DFT results

## monoclinic Co2TeSeS2 (#4), (2,2) superlattice
DFT-r2SCAN results
β of the conventional cell: 90.53 °